AlAsO4 [P3121], +0.75% biaxial strain in the (0001) plane
functional: PET-OMat-S (machine-learned potential)
energy relative to the unstrained cell: 0.312 meV/atom
mean in-plane stress, positive in tension: 0.457 GPa

CdGePSb [I212121], on the lattice of CdGePAs
functional: r2SCAN
lowest optical phonon at the zone centre (negative if imaginary): 18.96 cm⁻¹

TaPt₅ [#12], ε_biax = -1.5% in the (001) plane
functional: PBEsol
volume: 15 Å³/atom

CaCuTeF [#129]
functional: PBEsol+SOC
elastic Debye temperature: 217.3 K